- monoclinic ZrO₂, Ga_Zr-Ge_Zr complex, charge 0, spin 1/2, about C1 symmetry, nucleus: Zr with 7 O at 2.04 to 2.37 Å, 4.83 Å from the atom with the most spin: r²SCAN on HSE06 geometries (remark: a lower, rearranged state exists) quadrupolar coupling constant of ⁹¹Zr -33.6 MHz, spin-up minus spin-down electron count in the atom's Voronoi cell 0.000 electrons
- zircon-type ZrSiO₄, V_O-V_O complex, charge +1, spin 1/2, about C2v symmetry, nucleus: Zr with 7 O at 2.05 to 2.25 Å, 3.7 Å from the atom with the most spin, mean of 2 alike: DD-PBE0 on HSE06 geometries (remark: not checked against measurements) quadrupolar coupling constant of ⁹¹Zr -50.6 MHz
- ordered Hf₀.₅Zr₀.₅O₂ [Pc], La_Zr-Ta_Hf complex, polar orthorhombic phase, Hf and Zr in alternate (001) planes, charge -1, spin 1/2, about C1 symmetry, nucleus: Zr with 7 O at 2.04 to 2.26 Å, 3.45 Å from the atom with the most spin: r²SCAN on HSE06 geometries (remark: not checked against measurements) quadrupolar coupling constant of ⁹¹Zr -13.9 MHz
- polar orthorhombic HfO₂ [Pca2₁], Ti_Hf-Zr_Hf complex, charge -2, spin 1, about C1 symmetry, nucleus: Zr with 7 O at 2.03 to 2.35 Å, part of the defect, 3.67 Å from the atom with the most spin: DD-PBE0 on HSE06 geometries (remark: not checked against measurements; the electron may be partly the host's own) quadrupolar coupling constant of ⁹¹Zr 18.4 MHz
- alpha-quartz SiO₂ [P3₂21], Zr_Si-Zr_Si complex, charge +1, spin 1/2, about C1 symmetry, nucleus: Zr with 4 O at 1.91 to 2.10 Å, part of the defect, 2.1 Å from the atom with the most spin: r²SCAN on HSE06 geometries (remark: the sign means little, as η is near 1) quadrupolar coupling constant of ⁹¹Zr -25.1 MHz